Simulation summary

An ordered monolayer of the carboxylic acid C11H5F17O2 (R-COOH → RCOO* + H*, R = 1H,1H,2H,2H-perfluorodecyl, H* on a surface anion) on clean (-111) surface of monoclinic ZrO2 (3.38 molecules per nm², 3 per cell) was studied in rev-vdW-DF2 (remark: this kind of calculation missed its lab check; such tilts were far too large), where its average tilt of the tails away from the perpendicular to the surface equals 34.7 degrees.
Within rev-vdW-DF2, an ordered monolayer of the thiol C8H18S (R-SH → RS* + ½ H2, R = octyl) on clean Ta(110) single-crystal surface (5.21 molecules per nm², 2 per cell) (remark: this kind of calculation missed its lab check; such tilts were far too large) is found to have an average tilt of the tails away from the perpendicular to the surface of 29.5 degrees.